First-principles data

Crystal  Symmetry  System  Method  Remark  Surface formation energy [J/m2]
Y₆RhZn₅(010) surface  Cmmm, no. 65  thickness t = 14.8 Å  optPBE-vdW  doubtful: it includes the strain energy of another functional's geometry  1.16
Cs₂PdTe₂(100) surface  Immm, no. 71  thickness t = 6.1 Å  HSE06 hybrid DFT  doubtful: it includes the strain energy of another functional's geometry  0.42
Co5Ag3  Imm2  (100) surface, 6.6 Å film  EAM (force field)  -  1.48
Cu₂HgGeS₃Se(010) surface  Cm, no. 8  thickness t = 11.7 Å  MACE-MPA-0 (machine-learned potential)  -  0.42
Zr₄GaPN₂(112̄0) surface  P6̄m2, no. 187  thickness t = 5.0 Å  DFT-LDA  doubtful: it includes the strain energy of another functional's geometry  2.09
PtSn4-type IrSn₄(010) surface  -  thickness t = 11.5 Å  vdW-DF-cx  doubtful: it includes the strain energy of another functional's geometry  0.88
SnAs (tin arsenide)  I4mm, no. 107  (100) surface plane, thickness t = 9.9 Å  HSE06 hybrid DFT  doubtful: it includes the strain energy of another functional's geometry  0.57
UAs₂ (uranium diarsenide)  Pnma, no. 62  (010) surface plane, thickness t = 7.6 Å  r2SCAN meta-GGA  doubtful: it includes the strain energy of another functional's geometry  1.00
ScTaCo₂Bi₂(100) surface  Pmn2₁, no. 31  thickness t = 8.6 Å  SevenNet-0 (machine-learned potential)  -  0.96
KMnF4  P21/c  (010) surface, 11.5 Å film  r2SCAN meta-GGA  -  0.36
Y₂CoZn(110) surface  Fm3̄m, no. 225  thickness t = 12.0 Å  DFT-LDA  doubtful: it includes the strain energy of another functional's geometry  1.25
GaAl₃PSb₃(112̄0) surface  R3m, no. 160  thickness t = 4.2 Å  DFT-LDA  doubtful: it includes the strain energy of another functional's geometry  0.56
Ti3Sb  I4/mcm  (101) surface, 9.3 Å film  DFT-LDA  doubtful: it includes the strain energy of another functional's geometry  1.83
Ti₂TaNb₃(001) surface  P1̄, no. 2  thickness t = 13.8 Å  vdW-DF-cx  doubtful: it includes the strain energy of another functional's geometry  2.55
Pt₅Al(101̄0) surface  P6̄2m, no. 189  thickness t = 8.3 Å  HSE06 hybrid DFT  doubtful: it includes the strain energy of another functional's geometry  1.97
ScTiSi(001) surface  P4/nmm, no. 129  thickness t = 14.3 Å  vdW-DF-cx  -  1.32
Co₂Pt(100) surface  Pnma, no. 62  thickness t = 5.1 Å  r2SCAN meta-GGA  -  2.19
Ca₂Pd₂Bi(010) surface  C2/c, no. 15  thickness t = 5.6 Å  vdW-DF  doubtful: it includes the strain energy of another functional's geometry  0.76
Fe₄Co(001) surface  Fmmm, no. 69  thickness t = 9.9 Å  HSEsol  doubtful: it includes the strain energy of another functional's geometry  2.54
NiAl₅(110) surface  P4/mmm, no. 123  thickness t = 3.9 Å  EAM (force field)  -  1.23
Ta₄C₂N(112̄0) surface  R3̄m, no. 166  thickness t = 6.2 Å  DFT (PBEsol)  -  3.42
Y₅Fe₂(001) surface  C2/c, no. 15  thickness t = 10.3 Å  MACE-MPA-0 (machine-learned potential)  -  0.97
ZrPdIn2  P4/mmm  (110) surface, 6.8 Å film  r²SCAN+D3(BJ)  -  1.50
FeCo₃Ni₈(101̄0) surface  P3̄1m, no. 162  thickness t = 3.7 Å  PET-OMat-S (machine-learned potential)  -  2.47